Within DFT-r2SCAN, KTl3Bi2O2(BO3)2 (P1) is found to have a total magnetic moment per atom of 0.00 Bohr magnetons per atom.

Ba24In15BiP32 (P1) was studied in HSEsol, where its total magnetic moment per atom equals 0.00 Bohr magnetons per atom.

Within DFT-r2SCAN, Hf2Zr4Ru5Pt2 (I4/mmm) is found to have a total magnetic moment per atom of 0.00 Bohr magnetons per atom.

Within DFT-r2SCAN, Cu3Ge (Pm-3m) is found to have a total magnetic moment per atom of 0.00 Bohr magnetons per atom.